the magnesium gallium germanide Mg2GaGe [P21/m, #11] was studied in r2SCAN meta-GGA, where its cell volume per atom equals 20 Å³/atom.
the yttrium magnesium sulfide Y4MgS5 [I4/m, #87] was studied in r2SCAN meta-GGA, where its cell volume per atom equals 21 Å³/atom.
Within r2SCAN meta-GGA, ScRh2Sn intermetallic [I4/mmm, #139] is found to have a cell volume per atom of 16 Å³/atom.
Within r2SCAN+rVV10, the lithium protactinium bromide Li2PaBr6 [P-31c, #163] is found to have a cell volume per atom of 29 Å³/atom.